First-principles data

According to HSE06 on r2SCAN geometries, an O atom (bonded to 2 In and 1 Zn; 3.87 Å from the defect) at interstitial H (charge -1; as H on metal; nearest metals Zn at 1.8 Å, In at 1.9 Å, Ga at 2.6 Å, Ga at 3.0 Å and In at 3.0 Å) in non-crystalline In–Ga–Zn oxide with [In]:[Ga]:[Zn] = 3:2:1 (remark: such values missed their lab check; a learned potential made the glass; usually not the lowest form at this charge; the sign means little, as η is near 1) has a C_Q(¹⁷O) of -4.12 MHz.
According to r2SCAN+rVV10, tetragonal (P42/nmc) Hf0.5Zr0.5O2 co-doped with 12.5 at.% Al and 6.25 at.% Mo (cation basis) (stress-free, Hf13Zr13Al4Mo2O64 SQS supercell, one configuration) (remark: not checked against measurements; the tetragonal cell is distorted, and is tetragonal only on average) has a calculated band-gap energy (counting any defect levels) of 2.52 eV.
At the G0W0@ωB97X-D3(BJ)//ωB97X-D3(BJ) level, gaseous WF5(OiPr) (name: pentafluoro(isopropoxo)tungsten) (remark: not checked against measurements) shows an EB of occupied level 1 (numbered from the HOMO, degenerate levels grouped) of 12.5 eV, an EB of occupied level 2 (numbered from the HOMO, degenerate levels grouped) of 14.0 eV, an EB of occupied level 3 (numbered from the HOMO, degenerate levels grouped) of 14.1 eV, an EB of occupied level 4 (numbered from the HOMO, degenerate levels grouped) of 14.5 eV, an EB of occupied level 5 (numbered from the HOMO, degenerate levels grouped) of 14.5 eV and an EB of occupied level 6 (numbered from the HOMO, degenerate levels grouped) of 14.6 eV.
According to optB88-vdW//rev-vdW-DF2, the splitting of surface-bound SiH2I2 into adsorbed SiHI2 and one hydrogen adatom on the silicon-terminated (112) face of tetragonal WSi2 precovered with 14.5 fluorine atoms per square nanometer (1.24 nm² of surface per periodic cell) (remark: the same calculation in rev-vdW-DF2 missed its lab check on clean surfaces' barriers; the layer has a lower arrangement that the search missed; the surface itself rearranges; counts from the reactant's rearranged layer; may include a further rebuilding of the surface; only an estimate, as no saddle converged) has an ETS relative to the gas-phase reactant of 0.97 eV and a ΔEa,app (covered − clean), with gas-phase reference states of 1.45 eV.
According to r2SCAN+rVV10//rev-vdW-DF2, SiHCl3 adsorbed on the Si-terminated (011) surface of MnP-type RhSi (axes b < a < c) with 10.1 F per nm² adsorbed beforehand (1.58 nm² of surface per periodic cell) (remark: the same calculation in rev-vdW-DF2 missed its lab check on clean surfaces; the surface itself rearranges; the layer rearranges into a lower form than its reference; may include a further rebuilding of the surface; it binds differently on the clean surface) has a shift in adsorption energy vs. the clean surface (positive if weaker) of -0.02 eV.
At the ωB97M-V/SMD//B3LYP-D4 level, the cleavage of the W–O bond by HF in water for the WO2(OH)-OWO2OH cluster model of WO3 (3 additional explicit H₂O, etchant at 1 mol L⁻¹, path starting with binding of the new group at the metal center) (remark: this method missed its lab check; the metal has fewer neighbors than in many solids, so may react far more easily than its film; the metal may hold too few waters; ωB97M-V's barriers on metals are below measured ones; forms with a further bridge, which can be much lower, were left out) shows a contribution of the gas-phase electronic energy to Δ‡G at T = 25 °C of -53.5 kJ/mol, a continuum solvation contribution to ΔG‡ at 25 °C of 127.8 kJ/mol, a zero-point energy contribution to the Gibbs free energy of activation at 25 °C of -16.3 kJ/mol and a thermal enthalpy term ΔH‡_therm of the Gibbs energy of activation at 25 °C of -2.0 kJ/mol.
At the HSE06 on r2SCAN geometries level, an O atom (bonded to 1 Ga and 2 Zn; 2.81 Å from the defect) at interstitial H (charge -1; as a hydroxyl; nearest metals Zn at 2.4 Å, Zn at 2.4 Å, Zn at 2.7 Å, Zn at 2.9 Å and Ga at 3.3 Å) in amorphous Ga-Zn oxide (Ga:Zn = 1:2) (remark: such values missed their lab check; a learned potential made the glass; metals trap two of the electrons, and in HSE06 such forms are almost never as stable as charge +1; includes a lasting rearrangement of the glass) shows a C_Q(¹⁷O) of 4.02 MHz.
According to r2SCAN meta-GGA, SnO2 (P42/mnm) with I on 1.04% of the O sites (5.7×10²⁰ cm⁻³) (periodic array of neutral dopants, at the undoped r2SCAN lattice, site symmetry m, no spin-orbit coupling) (remark: the same calculation in HSE06 missed its lab check; another form is close in energy, and other methods may prefer it) has a Fermi energy EF above the valence-band maximum (VBM) of 2.726 eV, a shift of the absorption edge to higher energy of 1.067 eV, an electron Drude effective mass of 0.350 m_e and a Drude plasma frequency of 1.50 eV.
According to transition-state theory with Eckart tunneling on PBE0-D3(BJ)//ωB97X-D3(BJ), the gas-phase ligand exchange Cu(P(CH3)3)(acac) + Zn(C2H5)2 → Cu(P(CH3)3)(C2H5) + Zn(C2H5)(acac) (acac: acetylacetonate) (remark: not checked against measurements; a lower saddle may exist; overstated, as the saddle lies below the reactants; another path may be far faster) has a log₁₀[k∞(100 °C)/(cm³ molec⁻¹ s⁻¹)] of -14.3, a log₁₀[k∞(200 °C)/(cm³ molec⁻¹ s⁻¹)] of -14.9, a log₁₀[k∞(300 °C)/(cm³ molec⁻¹ s⁻¹)] of -15.3 and a log₁₀[k∞(400 °C)/(cm³ molec⁻¹ s⁻¹)] of -15.5.
At the ωB97X-D3(BJ) level, Ti(CH3)Cl3 + (CH3)3CNH2 → Ti((CH3)3CNH)Cl3 + CH4 (protonolysis, gas phase) shows a r(Ti–C) of the reacting bond in the first reactant of 2.01 Å, a Mayer bond order in reactant 1 of the Ti–C bond involved in the reaction of 1.20, a Hirshfeld stockholder charge of the first reactant's titanium atom of 0.45 e, a length of the hydrogen–nitrogen bond that reacts in the second reactant of 1.02 Å and a Mayer bond index for the H-N bond that reacts in the second reactant of 0.99.
At the HSE06 hybrid DFT level, Hf on Zr's site next to interstitial O in monoclinic ZrO2 (P21/c) (charge +1, spin 1/2, about C1 symmetry) (remark: this charge is never the stable one) shows a sum of Hf atomic spin populations of 0.00 electrons, a sum of O atomic spin populations of 1.03 electrons and a sum of Zr atomic spin populations of -0.03 electrons.
At the DD-RSH-CAM level, a gold dopant on a gallium site in GaAl7N8 (No. 8) (alloy with ordered site occupancies) (remark: spin-orbit coupling matters here, and is left out; less sure for a partly filled d or f shell) shows a (+1/0) donor level above the valence band of 1.74 eV, a donor ionization energy (+1/0) of 4.24 eV, an acceptor ionization energy (0/−1) of 2.56 eV, a (0/−1) acceptor level below the conduction band of 3.43 eV, a (−1/−2) double acceptor level above the valence band of 3.13 eV and a (−1/−2) double acceptor level below the conduction band of 2.85 eV.
At the r2SCAN + harmonic transition-state theory level, bromine diffusing interstitially in IrAl (No. 221) (HBr and H2 partial pressures of 1 bar each, dilute-solution approximation, compound formation neglected) (remark: not checked against measurements; the real crystal is probably full of vacancies, unlike this ideal one; the small cell strains the interstitial, raising its energy; the small cell strains the saddle, raising its energy) shows a log₁₀[Φ/(atoms m⁻¹ s⁻¹)] at 100 °C of -155.2, a log₁₀[Φ/(atoms m⁻¹ s⁻¹)] at 400 °C of -78.5 and a log₁₀[Φ/(atoms m⁻¹ s⁻¹)] at 800 °C of -42.9.
According to r2SCAN+rVV10 on r2SCAN geometries, (111) cleavage through a layer of substitutional Bi on Cu sites in Cu (No. 225) (1 Bi per primitive in-plane unit cell (planar density 18.09 × 10¹⁴ cm⁻²), electrically neutral cell, fracture plane between layers originally 2.06 Å apart) (remark: not checked against measurements; the guests by themselves already part the crystal) has a change in unrelaxed cleavage energy per Bi atom with respect to the pristine crystal of -0.77 eV, a rigid-block cohesive strength estimated at the separation of maximum traction in r2SCAN of 7.15 GPa and a relative change in maximum cleavage stress with respect to the pristine crystal, estimated at the separation where the r²SCAN traction peaks of -70.2 %.
According to TASK, In-on-P substitution close to the interface of a pseudomorphic In0.5Ga0.5As layer on InP(001) (distance from interface 1 into InP = 5.2 Å, 4 bonds to In) (remark: one site in one model; the same calculation in HSE06 missed its lab check) has a (+1/0) charge transition level above the VBM of In0.5Ga0.5As of 0.08 eV and a (0/-1) charge transition level above the VBM of In0.5Ga0.5As of 0.43 eV.
According to r2SCAN meta-GGA, a Ga atom (with a share of the trapped electrons; neighbours O at 1.90, 1.91 and 1.96 Å; nearest metal In at 2.80 Å; 1.46 Å from the defect) at an O vacancy holding one H (charge -1; as H on metal; the missing O was bonded to 1 In, 1 Ga and 1 Zn; nearest metals Ga at 1.5 Å, In at 1.8 Å, Zn at 2.1 Å, In at 3.6 Å and In at 3.6 Å) in non-crystalline In–Ga–Zn oxide with [In]:[Ga]:[Zn] = 2:1:1 (remark: a learned potential made the glass; it may ionize in a larger cell; metals trap two of the electrons, and in HSE06 such forms are almost never as stable as charge +1) has a Δns in the atomic sphere relative to the same atom without the defect of 0.09.
According to r2SCAN+rVV10, the band of the symmetric Ir-C stretch of CH bonded to two C and Ir (mixed with the skeletal bend at CH bonded to two C and Ir; one mode per cell) at the reacting site after the step O-H* + Ir(EtCp)(cod) → O-Ir(cod)* + EtCpH (cod = 1,5-cyclooctadiene) on α-cristobalite SiO2(101) surface with 4.9 single silanol groups per nm² (cell covering 1.6 square nanometres) (remark: such values missed their lab check in r2SCAN+rVV10; the product may have lower forms) has an ω_harm of 561 cm^-1 and a harmonic vibrational frequency upon H-to-D isotopic substitution of 525 cm^-1.
According to HSE06 hybrid DFT, a magnesium dopant on an aluminum site in α-Al2O3 (charge +1, spin 1, about C1 symmetry, nucleus: Al with 6 O at 1.83 to 1.99 Å, 6.6 Å from the atom with the most spin) (remark: the isotropic part lacks core polarization) has a ²⁷Al isotropic hyperfine coupling constant of -11.6 MHz and a ²⁷Al anisotropic hyperfine constant b (A∥ = a + 2b) of 0.43 MHz.
At the r2SCAN+rVV10 level, polar orthorhombic (Pca21) ZrO2 with Zn on 6.25% of the cation sites and Mo on 6.25% of the cation sites (stress-free, one quasi-random Zr28Zn2Mo2O64 cell) shows an average effective coordination number of Zn of 5.5, an average bond length of Zn of 2.120 Å, an average effective coordination number of Zr of 6.6, an average bond length of Zr of 2.138 Å, an average effective coordination number of Mo of 6.0 and an average bond length of Mo of 1.952 Å.
According to ωB97M-V//ωB97X-D3(BJ), the gas-phase dissociation Te(OiPr)2⁻ → Te(OiPr)⁻ + OiPr (remark: not checked against measurements) has a dissociation energy (T = 0 K) of 1.72 eV.
According to harmonic transition-state theory on rev-vdW-DF2, the reaction Ru(EtCp)(dmpd)* → Ru(CH3C(CH)CHC(CH2)CH3)(EtCp)* + H* on Ru(10-15) precovered with 5.9 CO per nm² (1.69 nm² cell, dmpd: 2,4-dimethylpentadienyl) (remark: this method missed its lab check on clean surfaces' barriers; the barrier may be too high, as the path starts above the reactants' lowest state; any barrier to entering the layer is left out; may be too fast, as any rise to the separated fragments isn't counted) has a log₁₀ of the reaction probability per gas-surface collision at 300 °C, without blocking by the layer of 0.0.
According to DD-PBE0 on HSE06 geometries, As on Ge's site next to As on Ge's site in rutile GeO2 (P42/mnm) (charge +1, spin 1/2, about C2v symmetry, nucleus: O with 3 Ge at 1.87 to 1.90 Å, 4.34 Å from the atom with the most spin, mean of 2 alike) (remark: this charge is never the stable one) has a ¹⁷O A_iso of -18.2 MHz, an anisotropic ¹⁷O hyperfine coupling constant b (A∥ = a + 2b) of -1.35 MHz, a ¹⁷O quadrupole coupling constant of 8.03 MHz and a Voronoi atomic spin population ρ of 0.009 electrons.
According to r2SCAN+rVV10, the reaction HF(g) → F(surface) + 1/2 H2(g) on F-adsorbed Si(111) (θ = 11.7 F/nm², clean starting surface: 2×2 with adatoms and rest atoms) (simulation cell with a 1.53 nm² cross-section parallel to the surface) (remark: this method missed its lab check on metals; a rebuilt layer, which a real surface needn't reach) has a cumulative average reaction energy up to this coverage, starting from zero of -1.88 eV.
According to RPBE on rescaled r2SCAN geometries, interstitial B in Mo3Si (Pm-3n) (most stable site, B taken from B2H6 with release of H2) (remark: not checked against measurements) has an E_sol (no ZPE) of 3.29 eV and a solution energy with zero-point vibrational energy (ZPVE) evaluated at the r2SCAN level of 2.98 eV.